When a K interstitial defect (K_i) in ordered PbZr0.5Ti0.5O3 in R3m, No. 160 is calculated with HSE06 hybrid DFT (remark: this charge state isn't settled), the distance from the K atom to its nearest neighbour, O (charge +1) is 2.37 Å, the distance from the K atom to its nearest neighbour, O (charge 0) is 2.40 Å and the distance from the K atom to its nearest neighbour, O (charge -3) is 2.51 Å.
When H2O adsorbed on the Si-terminated NiSi2(111) surface precovered with 15.6 Si atoms/nm² (simulation cell of 1.15 nm² in the surface plane) is calculated with r2SCAN+rVV10//rev-vdW-DF2 (remark: the same calculation in rev-vdW-DF2 missed its lab check on clean surfaces; it binds differently on the clean surface), the change in adsorption energy from the clean surface (positive if weaker) is 0.15 eV.
We ran ωB97M-V/C-PCM//B3LYP-D4 on the H3O⁺-assisted cleavage of the Si–N bond of Si(NHSiH3)(OH)2-NHSiH3 (a Si3N4 model cluster) by HF in water (associative reaction path, 1 M etchant as a preformed complex, 3 added explicit waters) (remark: this method missed its lab check; the change with temperature is unreliable; rough, as its top isn't a saddle; ωB97M-V's Si-N barriers are far below those from measured etch rates) and found that its log10 of the Eyring rate per bond in s⁻¹ (80 °C, 1 mol/L of preassociated etchant) is 7.8.
When a single Co adatom on two layers of pseudomorphic Cu on Ru(0001) is calculated with r2SCAN+rVV10 (remark: this method missed its lab check on metal adatoms; the added element's arrangement is assumed), the adsorption energy from the free atom (negative if bound) is -3.140 eV.
When a single W adatom on Ag(111) under 3% of biaxial compression is calculated with RPBE (remark: not checked against measurements), the hopping diffusion barrier in the easiest direction is 0.017 eV.
We ran ωB97M-V//ωB97X-D3(BJ) on the gas-phase ligand exchange Ni(EtCp)2 + Al(CH3)3 → Ni(EtCp)(CH3) + Al(EtCp)(CH3)2 and found that its Eckart tunneling factor at the highest transition state (100 °C) is 1, its Eckart tunneling factor at the highest transition state (200 °C) is 1, its Eckart tunneling factor at the highest transition state (300 °C) is 1 and its Eckart tunneling factor at the highest transition state (400 °C) is 1.
When an O vacancy (charge -1; spin moment 1 μB; 0.3 Å into the amorphous Si3N4 from the interface; nearest its centre are Si at 1.3 Å, Si at 1.5 Å and O at 2.1 Å) in a stack of SiO2/Si3N4 is calculated with PBEsol on HSE06 geometries (remark: atoms' shifts narrowly missed their lab check; one small model of the interface; the carrier is trapped on other atoms nearby), the initial-state N 1s binding-energy shift caused by the defect (one atom 2.7 Å from the defect's centre) is -0.31 eV, the initial-state N 1s binding-energy shift caused by the defect (one atom 2.8 Å from the defect's centre) is -0.53 eV, the initial-state O 1s binding-energy shift caused by the defect (one atom 3.1 Å from the defect's centre) is -0.38 eV, the initial-state N 1s binding-energy shift caused by the defect (one atom 3.2 Å from the defect's centre) is -1.32 eV, the initial-state Si 2p binding-energy shift caused by the defect (one atom 3.4 Å from the defect's centre, the lower in value of 2 sorts there) is -1.67 eV and the initial-state Si 2p binding-energy shift caused by the defect (one atom 3.4 Å from the defect's centre, the higher in value of 2 sorts there) is -0.47 eV.
When the perovskite polymorph of GdScO3 ((110)-oriented film under 0% biaxial strain, space group P-1, pseudocubic setting with a ≤ b) is calculated with DFT (PBEsol) (remark: the same calculation in r2SCAN+rVV10 missed its lab check; r2SCAN+rVV10 missed a lab check of how strain shifts anatase's soft mode), the soft-mode frequency along a is 164 cm-1, the soft-mode frequency along b is 120 cm-1, the soft-mode frequency along c is 164 cm-1, the soft-mode share of the ionic permittivity along a is 0.26, the soft-mode share of the ionic permittivity along b is 0.60 and the soft-mode share of the ionic permittivity along c is 0.27.
When an O vacancy with added N (charge +5; 0.4 Å into the amorphous In2O3 from the interface; nearest its centre are N at 0.0 Å, O at 1.2 Å and O at 1.3 Å) in a stack of a-HfO2/a-In2O3 stack is calculated with PBEsol on HSE06 geometries (remark: atoms' shifts narrowly missed their lab check; one small model of the interface; includes a wider rearrangement of the stack; an unsure alignment; atoms move off their sites; the passivant doesn't stay bonded at the defect; a lower structure may be missing), the initial-state In 3d binding-energy shift caused by the defect (one atom 3.5 Å from the defect's centre) is 0.75 eV, the initial-state O 1s binding-energy shift caused by the defect (one atom 3.6 Å from the defect's centre) is 1.09 eV, the initial-state O 1s binding-energy shift caused by the defect (one atom 3.7 Å from the defect's centre) is 0.81 eV and the initial-state Hf 4f binding-energy shift caused by the defect (one atom 3.7 Å from the defect's centre) is 0.39 eV.
We ran HSE06 hybrid DFT on the Sc-Y pair (Sc_Zr–Y_Zr) in baddeleyite (ZrO2) (charge -1, spin 1/2, about C1 symmetry, nucleus: Zr with 7 O at 2.06 to 2.29 Å, 4.88 Å from the atom with the most spin) (remark: this charge is never the stable one; the isotropic part lacks core polarization) and found that its axial ⁹¹Zr hyperfine coupling b (A∥ = a + 2b) is -0.45 MHz.
We ran DFT (PBEsol) on the band of the Si-O stretch of OH bonded to Si (mixed with the antisymmetric Si-O stretch of O bonded to two Si; the lower in wavenumber of 2 such; one mode per cell) at the reacting site after the step O-H* + O-Si(nPr)Cl2* → (O)2Si(nPr)Cl* + HCl (earlier: Si(nPr)Cl3 binds at O-H and loses Cl as HCl) on a-SiO2 (4.1 OH/nm²) (lateral cell size 1.5 nm²) (remark: not checked against measurements; one small patch, and a learned potential made the glass; the product may have lower forms; rough, from few k-points) and found that its infrared intensity (per cell, summed over both in-plane directions) is 180 km/mol.
When the mean spectrum of 8 random O atoms in amorphous-phase Ga2O3 (no defects, quench #6, broadening = 1 eV, energy calibrated to expt. ZnO peak) is calculated with LAK with a full core hole on r2SCAN geometries (remark: not checked against measurements; a learned potential made the glass), the peak cross-section of the O K-edge absorption (the only peak) is 1.05 Mb.
We ran r2SCAN+rVV10 on hexafluoroacetylacetone (enol) adsorbed on fluorinated bixbyite In2O3(111), with 3.4 bridging F per nm² (undissociated, 0.56 molecules/nm²) (remark: at best metastable, as a reacted form is lower in r2SCAN+rVV10; a bond of the surface opens) and found that its deformation energy of the surface is 1.44 eV, its deformation energy of the adsorbate is 2.48 eV, its interaction energy of the deformed adsorbate and surface is -5.49 eV and its nonlocal dispersion term of the adsorption energy is -0.63 eV.
When a ZrSSe/SnSe2 van der Waals bilayer in AbC BcA stacking, upper ZrSSe layer with Se facing SnSe2, S facing vacuum and Zr in between (bottom-up stacking notation, uppercase anions, strained into a commensurate 1×1 cell) is calculated with optB86b-vdW (remark: not checked against measurements), the theoretical band gap is 0.5 eV.
When an O atom (neighbours Zn at 1.93 Å (which has 4 O), Zn at 1.97 Å (4 O), Zn at 1.99 Å (4 O), Zn at 2.02 Å (5 O)) in amorphous gallium zinc oxide with an atomic Ga:Zn ratio of 1:5 (quenched sample #7, defects: none, rearranged to lower energy, broadening: 1 eV, energy calibration: measured ZnO peak) is calculated with LAK with a full core hole on r2SCAN geometries (remark: not checked against measurements; a learned potential made the glass), the peak cross-section of the O K-edge absorption (1st of 4 peaks) is 0.91 Mb, the peak cross-section of the O K-edge absorption (2nd of 4 peaks) is 0.95 Mb, the peak cross-section of the O K-edge absorption (3rd of 4 peaks) is 0.43 Mb and the peak cross-section of the O K-edge absorption (4th of 4 peaks) is 0.40 Mb.
When the La-La pair (La_Hf–La_Hf) in baddeleyite-type HfO2 (charge -1, spin 1/2, about C1 symmetry, nucleus: Hf with 7 O at 2.05 to 2.24 Å, 2.15 Å from the atom with the most spin) is calculated with DD-PBE0 on HSE06 geometries (remark: this charge is never the stable one), the net spin on the atom (in its Voronoi cell) is -0.012 electrons.
When interstitial O in amorphous In-Ga-Zn oxide (In:Ga:Zn = 1:3:6) (charge -2, as an oxide ion, with O bonded to Ga at 1.83 Å, Ga at 1.99 Å, In at 2.14 Å) is calculated with r2SCAN meta-GGA (remark: a learned potential made the glass), the highest harmonic wavenumber of the defect's atoms, with the host held is 668 cm-1 and the Bader charge of that O is -1.33 e.
When a Zn atom (bonded to 4 O and 1 H; to 4 O without the defect; 1.89 Å from the defect) at an O vacancy holding one H (charge -1; as H on metal; the missing O was bonded to 2 Ga and 2 Zn; nearest metals Ga at 1.6 Å, Zn at 1.7 Å, Zn at 2.0 Å, Ga at 2.5 Å and Zn at 3.4 Å) in amorphous InGaZnO4 (cooled at 3 K/ps) is calculated with r2SCAN meta-GGA (remark: such values missed their lab check; a learned potential made the glass; it may ionize in a larger cell; metals trap two of the electrons, and in HSE06 such forms are almost never as stable as charge +1), the quadrupole coupling C_Q of ⁶⁷Zn is -15.5 MHz and the field-gradient asymmetry η is 0.36.
When third transition state, NH2O⁻(aq) cleavage of Si-Si in SiH(OH)2-SiH3 (cluster model of Si) (3 further explicit waters, etchant at 1 mol/L, associative path; at this point: H transfer) is calculated with ωB97M-V/SMD//B3LYP-D4, the intrinsic atomic orbital charge on the central Si is 1.65 e and the intrinsic atomic orbital charge on the leaving Si is -0.08 e.
When the removal of one surface atom as LaF3(g) on hexagonal La2O3(0001), originally bare, after O-to-F substitution of 1.7 O per nm² at 2 F per replaced O (lateral cell area of 1.20 nm²) is calculated with rev-vdW-DF2//r2SCAN+rVV10 (remark: not checked against measurements; an upper bound), the removal energy (at the easiest site found, with any ligands taken from the surface) is 5.84 eV.
When the N-Si pair (N_O–Si_Al) in α-Al2O3 (charge -1, spin 1/2, about C1 symmetry, nucleus: Al with 5 O at 1.87 to 2.01 Å and 1 N at 1.92 Å, 3.25 Å from the atom with the most spin) is calculated with DD-PBE0 on HSE06 geometries (remark: this charge is never the stable one; the isotropic part lacks core polarization), the isotropic ²⁷Al hyperfine coupling a is 18.4 MHz and the axial ²⁷Al hyperfine coupling b (A∥ = a + 2b) is 1.01 MHz.
When the process that consumes Co(CH2CHCH2)(CO)3(g) and 3 O3(g) and evolves 6 CO2(g) and 5/2 H2(g) per atom of solid cobalt deposited is calculated with optB88-vdW//rev-vdW-DF2 (remark: this method missed its lab check, putting depositions too far uphill), the electronic reaction energy is -23.06 eV, the reaction free energy with each gas at 1 bar (200 °C) is -25.76 eV, the reaction free energy with each gas at 1 bar (300 °C) is -26.27 eV and the reaction free energy with each gas at 1 bar (400 °C) is -26.77 eV.
We ran r2SCAN with semicore states on an In atom (bonded to 6 O at 2.14 to 2.31 Å) (the higher in coupling of 2 such) in amorphous indium gallium zinc oxide with an atomic ratio of In:Ga:Zn = 10:1:1 (quenched sample no. 7, free of defects) (remark: such values missed their lab check, which had only other elements; a learned potential made the glass) and found that its quadrupole coupling C_Q of ¹¹⁵In is 271 MHz.
When a substitutional Li impurity at the Sb site (Li_Sb) in orthorhombic Sb2Se3 (Wyckoff position 4c, coordinated by 6 Se at an average distance of 2.95 Å) is calculated with HSE06 hybrid DFT, the distance from the Li atom to its nearest neighbour, Se (charge 0) is 2.59 Å, the displacement of the Li atom from the lattice site (charge 0) is 0.44 Å, the distance from the Li atom to its nearest neighbour, Se (charge -2) is 2.60 Å and the displacement of the Li atom from the lattice site (charge -2) is 0.55 Å.